Calculated properties

1. MgCd₄Se₅ (magnesium cadmium selenide) (R3m), (11-20)-oriented surface, terminated by MgCd₄Se₅ over MgCd₄Se₅: r2SCAN+rVV10 vertical relaxation of surface magnesium (negative towards the centre of the slab) -0.54 Å, vertical relaxation of surface cadmium (negative towards the centre of the slab) -0.49 Å
2. Ni₃AuSi₆ (nickel gold silicide) (R-3m), (01-12)-oriented surface, terminated by Si over Si and NiSi: r2SCAN meta-GGA vertical relaxation of surface silicon (negative towards the centre of the slab) -0.40 Å
3. (110)-oriented hafnium disulphide surface (Fd-3m), terminated by half a plane of HfS₂ over HfS₂: r2SCAN meta-GGA vertical relaxation of surface sulfur (negative towards the centre of the slab) 0.12 Å, vertical relaxation of surface hafnium (negative towards the centre of the slab) -0.54 Å
4. (100)-oriented NdPS surface (Pnma), terminated by P over NdS: r2SCAN meta-GGA vertical relaxation of surface phosphorus (negative towards the centre of the slab) -0.10 Å